First-principles data

Tl2S (R3m) by vdW-DF-cx -> E_form -0.3 eV/atom; vs lab value: Tl2S (anti-CdI2 type): formation enthalpy -97 kJ/mol
LiBa2GaO4 (P3221) by r2SCAN -> volume per atom 16 A^3/atom
titanium triselenide (P21/m) by rev-vdW-DF2 -> magnetic moment per atom 0.0 μB per atom
CaCo2O4 (Pnma) by r²SCAN+U -> mass per unit volume 5.64 g/cc, ΔE vs. competing phases 39 meV/atom
Zn11SnTe8Se4 (P1) by r²SCAN+rVV10 -> modulus of rigidity 21 GPa, Young modulus 55 GPa
full-Heusler Fe2TaAl (Fm-3m), (331) surface, no spin by r2SCAN -> surface energy γ 3.6 J m-2
Zr10Pb3B14Bi (P3m1) by r2SCAN -> E_form -0.8 eV/atom
Mg2Ni3O6(10-1) slab (C2/m) by r2SCAN -> surface energy γ 0.8 J m-2
Zn15PdSn8O32 (P-1) by r²SCANh -> E_form -1.7 eV/atom
Sr4TiN4 (P-43m) by HSEsol -> computed lowest direct bandgap 2.43 eV, computed band-gap energy (incl. SOC) 2.20 eV, mass per unit volume 4.87 g/cc, ΔE vs. competing phases 342 meV/atom
K2Th2O5 (C2/m) by PBEsol -> modulus of rigidity 25 GPa, Young modulus 65 GPa
YRh2 (P63/mmc), (20-21) surface by r2SCAN -> surface energy γ 1.9 J m-2